Simulation summary

K2NiF4-type MnO₄Sr₂(100), terminated by MnO4Sr2 over MnO4Sr2, from the bulk band edges by r2SCAN+U -> ionization energy 4.47 eV
CrF₇Na₂Ni(010) (Imma, No. 74), terminated by Na (out of NaNiF) over 2 F, from the bulk band edges by HSE06 -> ionization energy 6.11 eV